Computed values

With HISS, we obtain for the (100) facet of Au₂CaIn₂ (I4/mmm, tetragonal) (slab thickness = 6.5 Å) a WF of 3.82 eV.
With r2SCAN meta-GGA, we obtain for a (110) film of TiRu2Si (about 15 Å thick, with Ge for the outermost Si) a WF of 4.28 eV.
With HSE06 hybrid DFT, we obtain for the (100) surface of LaRhGa (P4/nmm) (6.4 Å film) a WF of 3.02 eV.
With rMS-RPBEl, we obtain for a (110) surface slab of Ca₄MgSr (thickness ≈ 8 Å, indices referred to the ordered cell, Ba substituted for the outermost Ca) a WF of 2.32 eV.